Calculated properties

r²SCAN predicts that Sr2Pd4ZnGa3 in No. 115 has an unscreened free-carrier plasma energy ħω_p of 4.93 eV, a lowest bare plasma energy over all polarisations of 3.87 eV, a lowest-energy plasmon of 11.55 eV, a plasmonic quality factor −ε_1/ε_2 at 633 nm of 1.1, a solar absorptance of an opaque sample of 29 % and a daylight transmittance of a 10 nm film of 40 %.
r²SCAN+rVV10 gives Ba2Pd3Bi5 in No. 72 a principal EFG component V_zz at the Ba site of -0.67 ×10²¹ V/m², a η_Q(Ba) of 0.69, a magnitude of e²qQ/h at the Ba site of 3.84 MHz and a highest zero-field quadrupole resonance frequency of the Ba nuclei of 2.07 MHz.
r²SCAN predicts that Ca2Pt6SiB in No. 166 has a nearest-neighbour Pt–B distance of 2.10 Å, a nearest-neighbour Pt–Si distance of 2.45 Å and a nearest-neighbour Ca–Pt distance of 3.04 Å.
r²SCAN gives Sc4SnBiN2 in No. 187 an imaginary dielectric function ε_2 (interband only) at 3 eV of 8.4 and an imaginary dielectric function ε_2 (interband only) at 5 eV of 8.6.